Simulation summary

When La6Ru2In [No. 12] is calculated with r²SCAN, the heat of formation is -0.34 eV per atom.